formula & case & functional & remark & common logarithm of the net per-site reaction rate in s⁻¹ at 150 °C, competition from other reactions ignored & common logarithm of the net per-site reaction rate in s⁻¹ at 250 °C, competition from other reactions ignored & common logarithm of the net per-site reaction rate in s⁻¹ at 350 °C, competition from other reactions ignored \\
\hline
a-Si$_3$N$_4$ with an areal density of 4.3 per nm² for NH$_2$ and 4.3 per nm² for NH & reaction [C5H7O2]* + Mo(NtBu)2(NMe2)2 → NMe2* + [C5H7O2]Mo(NtBu)2(NMe2) (Mo(NtBu)2(NMe2)2 = bis(tert-butylimido)bis(dimethylamido)molybdenum) at a full inhibitor layer of acetylacetone (enol) (bound by Hacac + NH2* → C5H7O2* + NH3; 3.4 per nm²), less one molecule per cell,, 1.16 nm² slab cell, gas phase at 10 Pa & transition-state theory on r2SCAN+rVV10 & not checked against measurements; crowded by its periodic images; from a constrained structure, not a true saddle; its edge-sharing tetrahedra may be unusually reactive; one patch of a glass that a learned potential made; the final products' energy is unknown; the slab has a lower form; with estimated vibrations & -48.5 & -40.3 & -34.6 \\